GGA-PBE gives a neutral vacancy on the vanadium sublattice in Sr2GaVO6 (Fm-3m) (calculated in a cell of 40 atoms) an average displacement of first-nearest-neighbor atoms away from the defect site of 0.137 Å and a largest displacement magnitude among host-lattice atoms of 0.137 Å.

GGA-PBE gives N at the O position (6-fold site) in murdochite-type Ni6MnO8 (6.25% N doping) (remark: not the ground state) an a-axis lattice constant of 8.332 Å, an avg. dopant–NN distance (6 neighbors) of 1.990 Å and a per-atom volume change ΔV/V0 of -2.196 %.